Compound, Symmetry, Case, Functional, Remark, Result, experiment
SrCoPd, "P21/m, No. 11", -, r2SCAN, the magnetic order is undecided, total magnetic moment per atom 0.64 Bohr magnetons per atom, -
MoRu2Cu, "P4/mmm, No. 123", -, r2SCAN, -, atomic volume 13.6 Å^3/atom, -
CdTh5Se4, "R-3m, No. 166", -, r2SCAN+rVV10, -, ΔHf -1.35 eV/atom, -
HfNbNi2, R-3m, no spin, r2SCAN, -, D_calc 10.92 g/cm3; E_coh 5.80 eV/atom; density of states at the Fermi level 0.897 per eV per atom, -
CuTaF8, "P2/c, No. 13", -, r2SCAN+rVV10, -, calculated bandgap energy 1.80 eV, -
CrS, P63/mmc, -, r2SCAN, -, ΔHf -0.89 eV/atom, CrS (phase not stated): formation enthalpy = -37.2 kcal/mol (298 K)
Na2AgSiO4, "P4/nmm, No. 129", -, HSE06, -, calculated bandgap energy 1.85 eV, -
Na5Cd4ReO10, C2/m, start: HSE06, G₀W₀@HSE06, -, minimum direct G0W0 band gap (HSE06 starting point) 3.16 eV; excess of the smallest direct quasiparticle bandgap over the fundamental one in one-shot GW from HSE06 0.16 eV, -